Computed values

HSE06 run on calcium mercury oxide (CaHgO2) [R-3m] finished: calculated direct gap E_g^dir = 4.21 eV
HSE06 run on Pb3Br2F4 [I4/mmm] finished: calculated direct gap E_g^dir = 4.02 eV
HSE06 run on Cd3BeTe4 [P-4m2] finished: calculated direct gap E_g^dir = 1.87 eV
HSE06 run on potassium copper zirconium telluride (KCuZrTe3) [Cmcm] finished: calculated direct gap E_g^dir = 0.17 eV
HSE06 run on LiSr2Cu3Se4 [P21/m] finished: calculated direct gap E_g^dir = 1.88 eV
HSE06 run on ordered Cs0.5K0.5MgF3 [Fm-3m] finished: calculated direct gap E_g^dir = 8.90 eV
HSE06 run on barium magnesium antimonide (BaMg2Sb2) [P-3m1] finished: calculated direct gap E_g^dir = 2.13 eV, mass density = 4.40 g cm⁻³, formation energy with respect to competing phases = -111 meV atom⁻¹ [experiment: density = 4.47 g/cm³ (Al2CaSi2 type, X-ray density)]
r2SCAN+rVV10 run on cesium mercury oxide (Cs2HgO2) [I4/mmm] finished: calculated direct gap E_g^dir = 2.60 eV